LDA (VWN) gives Co4NiNb (space group F-43m) (constrained to the NbRhCo4 lattice) a density of states within about 0.2 eV of the Fermi energy of 1.836 states/eV per atom, a spin polarization near E_F of -66.24 % and a highest spin moment of any atom of 0.959 μB.
HSE06 predicts that SnTi3 (space group Pm-3m) has a density of states within about 0.2 eV of the Fermi energy of 0.838 states/eV per atom and an average v_F of 2.222 10⁵ m/s.
HSE12 gives Y2O (space group Fddd) a volume of 20.1 Å³ per atom.
PBEsol gives Al3InP3As (space group P3m1) (constrained to the GaAl3P3As lattice) (remark: without LO-TO splitting) a top zone-centre optical mode of 478 cm-1.
r2SCAN gives TaVCN (space group P-3m1) a density of states within about 0.2 eV of the Fermi energy of 0.653 states/eV per atom.
HSE06 gives TiMo2Cr (space group P4/mmm) a lowest zone-center optical phonon frequency (negative if imaginary) of 161.8 cm-1.
EAM (force field) predicts that TiTaMo4 (space group Cmmm) (remark: without LO-TO splitting) has a top zone-centre optical mode of 283 cm-1.
N12 gives Ir2MoTi3 (space group Cmmm) a volume of 14.7 Å³ per atom.